crystal & space group & method & shear modulus [GPa] & Young's modulus [GPa] \\
\hline
OsSb3 & #204 & DFT-PBEsol & 34 & 92 \\
C3ClSTa4 & #160 & DFT (r2SCAN) & 57 & 141 \\
O4RhSb & #65 & DFT (r2SCAN) & 99 & 260 \\
Li6B7C5 & P-62m & DFT-PBEsol & 109 & 262 \\
Ag2Au2Se4Si & #5 & r2SCAN+rVV10 & 16 & 41 \\
MnP5Si & #8 & DFT (r2SCAN) & 117 & 271 \\
Bi8SeSn & #79 & r2SCAN+rVV10 & 17 & 46 \\
BaNi4O8 & #166 & r2SCAN+U & 46 & 119 \\
BiLiSe2 & #156 & r2SCAN+rVV10 & 11 & 31 \\
CoNi2 & Cmcm & DFT (r2SCAN) & 89 & 235 \\
Ni5O4S & #194 & DFT (r2SCAN) & 85 & 221 \\
2H-CuFeO2 & P63/mmc & r2SCAN+U & 53 & 142 \\
TlMgGa4O8 & F-43m & DFT (r2SCAN) & 57 & 155 \\
KS2Sb & #15 & r2SCAN+rVV10 & 9 & 24 \\
Co4Ga2MnZr & #166 & DFT (r2SCAN) & 82 & 213 \\
CuNdO3 & #62 & r2SCAN+U & 56 & 146 \\